DFT results

Formula  System  Method  Remark  Highest hydrogen mode frequency, harmonic [cm⁻¹]  QTAIM charge of H [e]
one H substituting for O in amorphous In-Si-Zn oxide (In:Si:Zn = 3:1:2)  H bound to Zn/In at 1.71/1.96 Å, q = +1, no O closer to H than the one at 2.89 Å  r²SCAN  a learned potential made the glass; this method's wavenumbers just missed their lab check  1408  -0.43
interstitial H in amorphous Sn-Zn-O with an Sn/Zn atomic ratio of 1/2  total charge -1, r(H–Zn)₁ = 1.63 Å, r(H–Zn)₂ = 1.78 Å, r(H···O) = 2.45 Å to the nearest O  r²SCAN  a learned potential made the glass; this method's wavenumbers just missed their lab check  1585  -0.45
interstitial H in amorphous In-Mg-O with an In/Mg atomic ratio of 5/1  charge: -1, H–In bonds: 1.81 Å, 2.11 Å, 2.23 Å, H to nearest O: 2.46 Å  r²SCAN  a learned potential made the glass; this method's wavenumbers just missed their lab check  1507  -0.44
interstitial H in amorphous In-W-Zn oxide (In:W:Zn = 3:1:2)  charge -1, with H bonded to In at 1.78 Å, Zn at 2.08 Å, and 2.61 Å from the nearest O  r²SCAN  a learned potential made the glass; this method's wavenumbers just missed their lab check  1581  -0.42